crystal  space group  case  experiment  functional  remark  result
InCl  Cmcm  -  -  PBEsol  doubtful  average high-frequency dielectric constant 7.330; directionally averaged long-wavelength refractive index 2.707
CsTlTiF6  P312  in the CsTlZrF6 lattice  -  r2SCAN  -  average high-frequency dielectric constant 2.179; directionally averaged long-wavelength refractive index 1.476; n_e − n_o -0.098
FrRb3Te2  P-4m2  -  -  r2SCAN  -  average high-frequency dielectric constant 3.300; directionally averaged long-wavelength refractive index 1.817
Na2GeBr2Cl2  Cmmm  -  -  AM05  doubtful  average high-frequency dielectric constant 3.491; directionally averaged long-wavelength refractive index 1.868
LiAgTa2Se6  R3  -  -  PBEsol  doubtful  average high-frequency dielectric constant 23.80; directionally averaged long-wavelength refractive index 4.878
LiNbOsPb  F-43m  -  -  N12  doubtful  average high-frequency dielectric constant 27.64; directionally averaged long-wavelength refractive index 5.257
CsSbTe2  R3m  -  -  AK13  -  average high-frequency dielectric constant 9.805; directionally averaged long-wavelength refractive index 3.131
Mg2SiS4  Fd-3m  -  -  PBEsol  doubtful  average high-frequency dielectric constant 6.070; directionally averaged long-wavelength refractive index 2.464
Rb2AgAlCl6  Fm-3m  -  -  LDA  -  average high-frequency dielectric constant 3.371; directionally averaged long-wavelength refractive index 1.836; n_e − n_o 0.000
CsVCl6  F-43m  -  -  EV93  doubtful  average high-frequency dielectric constant 2.894; directionally averaged long-wavelength refractive index 1.701
AgBaIrH6  F-43m  -  -  PBEsol  -  average high-frequency dielectric constant 5.290; directionally averaged long-wavelength refractive index 2.300; n_e − n_o 0.000
BeCd3SeTe3  Amm2  -  -  PBEsol  doubtful  average high-frequency dielectric constant 8.313; directionally averaged long-wavelength refractive index 2.883
LaAlSe2  Pmn21  -  -  PBEsol  doubtful  average high-frequency dielectric constant 14.22; directionally averaged long-wavelength refractive index 3.771
ordered KMgSb0.5P0.5  P21/m  periodic 2/2 multilayer  -  PBEsol  doubtful  average high-frequency dielectric constant 7.019; direction-averaged lattice contribution to the thermal conductivity at 300 K 2.256 W/mK; orientation-averaged phonon thermal conductivity at 300 K for isotopically pure material 2.278 W/mK; directionally averaged long-wavelength refractive index 2.649
chalcopyrite AgAlSe2  I-42d  at 1.5 GPa  AgAlSe2 (chalcopyrite, I-42d) at ambient pressure: refractive index 2.47  PBEsol  doubtful  average high-frequency dielectric constant 7.375; directionally averaged long-wavelength refractive index 2.716
ScC3O6H3  R3m  in the YC3O6H3 lattice  -  HLE16  -  average high-frequency dielectric constant 3.228; directionally averaged long-wavelength refractive index 1.796; n_e − n_o -0.206
ZnAlGaSe3Te  P1  -  -  r2SCAN  -  average high-frequency dielectric constant 6.641; directionally averaged long-wavelength refractive index 2.577
Ag3SF  R3  -  -  AK13  -  average high-frequency dielectric constant 5.164; directionally averaged long-wavelength refractive index 2.272
B6Sb5P  P31m  shear strain of +3% between the [11-20] and [0001] directions  -  r2SCAN  doubtful  average high-frequency dielectric constant 10.57; directionally averaged long-wavelength refractive index 3.252
Sr3PBr3  Pm-3m  -  -  PBEsol+D3(BJ)-ATM  doubtful  average high-frequency dielectric constant 5.013; directionally averaged long-wavelength refractive index 2.239
Cs2AuSb  Cmcm  -  -  r2SCAN  -  average high-frequency dielectric constant 6.392; directionally averaged long-wavelength refractive index 2.528
KLiCdO2  P3m1  -  -  r2SCAN  -  average high-frequency dielectric constant 3.647; directionally averaged long-wavelength refractive index 1.910
CsCuClI  Cmcm  -  -  PBEsol  -  average high-frequency dielectric constant 4.158; directionally averaged long-wavelength refractive index 2.039
Rb2PdAsP  P21/m  -1.2% biaxial strain in the (001) plane  -  r2SCAN  doubtful  average high-frequency dielectric constant 6.668; directionally averaged long-wavelength refractive index 2.582
AgInCl4  I-4  at 3 gigapascals  -  AK13  -  average high-frequency dielectric constant 2.910; directionally averaged long-wavelength refractive index 1.706
MgCdPbZnSe4  I-4  -  -  PBEsol  -  average high-frequency dielectric constant 7.189; directionally averaged long-wavelength refractive index 2.681
half-Heusler TiIrAs  F-43m  -  -  PBEsol  doubtful  average high-frequency dielectric constant 18.93; directionally averaged long-wavelength refractive index 4.351
ZrAuGa  F-43m  -  -  PBEsol  doubtful  average high-frequency dielectric constant 22.85; directionally averaged long-wavelength refractive index 4.780
ordered AlSi0.5Ge0.5P  Cm  -  -  r²SCAN+D3(BJ)  doubtful  average high-frequency dielectric constant 9.326; directionally averaged long-wavelength refractive index 3.054
ordered Mg0.25Zn0.75Se  P-4m2  in the MgZn3S4 lattice  -  r²SCAN+D3(BJ)  -  average high-frequency dielectric constant 5.768; directionally averaged long-wavelength refractive index 2.402; n_e − n_o -0.028
ordered Na2ZrSe1.5S1.5  Cm  -  -  PBEsol  doubtful  average high-frequency dielectric constant 6.904; directionally averaged long-wavelength refractive index 2.628
KNaS  P4/nmm  -  -  r²SCAN+D3(BJ)-ATM  -  average high-frequency dielectric constant 3.250; directionally averaged long-wavelength refractive index 1.803; n_e − n_o 0.007